compound  symmetry  case  functional  remark  result
ordered CdSe0.25S0.75  P-43m  -  LDA (VWN)  doubtful: it includes the strain energy of another functional's geometry  excess enthalpy over a mechanical mixture of F-43m CdSe and F-43m CdS 4.671 meV atom⁻¹
(11-20)-oriented GeSiCSn surface  R3m  film thickness 3.8 Å  DFT-PBE  -  average nearest-neighbor distance 2.016 Å; film thickness measured between the outermost atomic centers 2.926 Å; shortest interatomic distance 1.792 Å